## GaN in P63mc, ordered alloy with In on 1 of 4 Ga sites, wurtzite structure, neutral Ga3InN4 cell of symmetry P3m1, In fills whole (0001) planes, in shear on (10-10) along [-12-10], other stresses relaxed
HSE06 on r2SCAN geometries results
remark: not checked against measurements; earlier instabilities weren't tested
τ<sub>ideal</sub> (est. at r2SCAN γ<sub>peak</sub>): 16.4 GPa

## NbAl3 in I4/mmm, D022 structure, in shear on (001) along [110], other stresses relaxed
r2SCAN meta-GGA results
remark: this method missed its lab check; in r2SCAN an instability sets in before the peak
ideal shear strength τ<sub>max</sub> (first peak of true stress vs. strain): 18.8 GPa
τ<sub>ideal</sub>/G: 0.162

## gallium arsenide GaAs in F-43m, no. 216, ordered P-for-As substitution (1 per 8 As sites), electrically neutral F-43m cell of Ga<sub>8</sub>As<sub>7</sub>P, shear loading along [11-2] on (111), fully relaxed apart from the imposed shear
GGA-PBEsol results
remark: not checked against measurements; earlier instabilities weren't tested
ideal shear strength τ<sub>max</sub> (first peak of true stress vs. strain): 5.15 GPa
engineering shear strain γ<sub>m</sub> corresponding to the stress maximum: 28 %
change in ideal shear strength relative to the pure host: 2.1 %

## indium antimonide InSb in F-43m, no. 216, under (111)[11-2] shear, all other stress components relaxed
RPBE results
remark: the same calculation in r2SCAN missed its lab check
ideal shear strength τ<sub>max</sub> (first peak of true stress vs. strain): 2.46 GPa

## InP in F-43m, ordered alloy with Cd on 1 of 8 In sites, neutral In7CdP8 cell of symmetry F-43m, in shear on (111) along [11-2], other stresses relaxed
GGA-PBEsol results
remark: not checked against measurements; another distortion may set in much earlier; earlier instabilities weren't tested
ideal shear strength τ<sub>max</sub> (first peak of true stress vs. strain): 3.71 GPa
engineering shear strain γ<sub>m</sub> corresponding to the stress maximum: 35 %
change in ideal shear strength relative to the pure host: -6.7 %